First-principles data

With r²SCAN+rVV10, we obtain for the (11-1) surface of C8H10K2N2Zn [C2/c] (ending in H over half a plane of H, H and C) an outer atoms move out from slab middle (H) of 0.01 Å.
With r2SCAN, we obtain for a (101)-oriented BaAg<sub>2</sub>Sn<sub>2</sub> surface [#139] (Ba-terminated, with Ag beneath) a work function of 1.92 eV.
Calculations on the neutral Al vacancy in Ti<sub>3</sub>Al [#59] (Al-rich conditions) with r2SCAN yield a unrelaxed formation energy of 3.88 eV and a change of net moment of 1 μB.
With r²SCAN with HSE06 band edges, we obtain for P on As's site in MgAs2 [I4122] (in the growth that favours it most) a formation energy with Fermi level in mid gap of 0.12 eV.
Calculations on the (001) surface of Co3Al2Si [P4/mmm] (ending in half a plane of Si over Co) with r2SCAN yield an outer atoms move out from slab middle (Si) of -0.29 Å.
With HSE06, we obtain for the complex formed by a N atom occupying an O lattice site and the Ga vacancy in beta-Ga<sub>2</sub>O<sub>3</sub> (remark: N_O–v_Ga(+1) can rearrange into a lower defect; N_O–v_Ga can rearrange into a lower defect; v_Ga(+1) can rearrange into a lower defect; the host may rearrange around v_Ga(+1); v_Ga can rearrange into a lower defect) a binding energy (positive if they attract) (N_O(0) + v_Ga(+1) → N_O–v_Ga(+1)) of 4.56 eV.
Calculations on the Cu vacancy in CuGaOS [#14] with r²SCAN with HSE06 band edges yield a transition level above valence band (0/-1) of 0.13 eV and a transition level below conduction band (0/-1) of 1.21 eV.
With PBE0, we obtain for a N atom occupying an O lattice site in A-type La<sub>2</sub>O<sub>3</sub> (remark: N_O(+4) may not be converged; the host may rearrange around N_O(+2)) a transition level above valence band (+4/+2) of 2.04 eV.
Calculations on the (100) surface of RbBaPS4 [Pnma] (ending in RbS2 over Ba, from the bulk band edges) with HSE06 yield an ionization potential of 5.27 eV.
Calculations on a N atom occupying an O lattice site in brannerite-type MgV<sub>2</sub>O<sub>6</sub> [#12] (Wyck. 4i, x/a = 0.31, y/b = 0, z/c = 0.44) with HSE06 yield a transition level above valence band (+3/+2) of 1.89 eV and a transition level below conduction band (+3/+2) of 2.26 eV.
With r²SCAN+rVV10, we obtain for the (11-1) surface of CrPSe3S [C2/m] (ending in Se over Se, P and Cr) an outer atoms move out from slab middle (Se) of -0.01 Å.
With r²SCAN with HSE06 band edges, we obtain for the H interstitial in Ba<sub>2</sub>Sc<sub>2</sub>(B<sub>2</sub>O<sub>5</sub>)(BO<sub>3</sub>)<sub>2</sub> [#15] a transition level above valence band (+1/-1) of 3.42 eV and a transition level below conduction band (+1/-1) of 1.90 eV.